Within r²SCAN+rVV10, tetragonal La5AsSe4 [I4/mmm, no. 139] is found to have a volume per atom of 28.4 Å³/atom. Within r²SCAN+rVV10, trigonal La2RbPS2 [P-3m1, no. 164] is found to have a volume per atom of 29.5 Å³/atom. Within r²SCAN+rVV10, trigonal Bi2SbSe3 [P-3m1, no. 164] is found to have a volume per atom of 29.6 Å³/atom. monoclinic Cu27Se16 [Pm, no. 6] was studied in r2SCAN, where its volume per atom equals 17.4 Å³/atom.